Computed values

Q: What does r2SCAN meta-GGA give for an O vacancy next to an Al atom occupying a Zr lattice site in HfZrO4 [No. 7] (atomically ordered alloy, global-minimum geometry for each charge state q) (remark: not checked against measurements)?
A: The minimum eigenvalue of the elastic dipole tensor P(q = +1), electron chemical potential at the VBM (positive for a defect that expands the host) is -7.4 eV, the elastic dipole P_mid (intermediate eigenvalue, positive for outward expansion of the crystal), charge +1, E_F = VBM is -1.0 eV and the highest principal component of the elastic dipole tensor, P_max (charge state +1, Fermi level at the valence band maximum, positive for expansion of the host) is 5.3 eV.

Q: What does HSE06 on r²SCAN+rVV10 geometries give for a free-standing (010) film of 6 cation layers cut from monoclinic (P21/c) HfO2 (with 1 × (O added as a peroxide) on each face per 26 Å² cell) (remark: this method missed its lab check; the k-mesh can miss a band edge)?
A: The ionisation potential from the bulk valence band maximum averaged over the two faces is 8.94 eV.